Computed values

Task: estimate the DFT-PBE result for LaPd2As2 (space group I4/mmm).
Answer: enthalpy of formation -0.89 eV atom⁻¹